{"formula": "Sc3Co2Ni intermetallic", "sg": "P4/mmm", "xc": "HSE06", "net magnetic moment μ [μ_B/atom]": 0.17}
{"formula": "As1 Mn1 O1 Sc1", "sg": "P4/nmm", "case": "-0.5% equibiaxial strain in (001)", "xc": "r2SCAN", "net magnetic moment μ [μ_B/atom]": 0.94}
{"formula": "Fe2Pt3Ni", "sg": "C2/m", "xc": "r²SCAN+rVV10", "net magnetic moment μ [μ_B/atom]": 1.46}
{"formula": "strontium iron fluoride (SrFeF6)", "sg": "R-3", "xc": "AM05", "net magnetic moment μ [μ_B/atom]": 0.25}